Calculated properties

Task: estimate the r2SCAN meta-GGA result for monoclinic Hf3VMn8 (space group Cm).
Answer: mean Bader charge (Hf) 1.21 e, mean Bader charge (V) 0.59 e and mean Bader charge (Mn) -0.53 e

Task: estimate the r2SCAN meta-GGA result for monoclinic ordered Ba0.5Sr0.5O2 (space group C2/m).
Answer: bulk over shear modulus 2.18, longitudinal sound speed 4.19 km/s, transverse sound speed 2.24 km/s, mean sound speed 2.50 km/s, Debye temperature 298 K and minimum lattice thermal conductivity 0.77 W/(m K)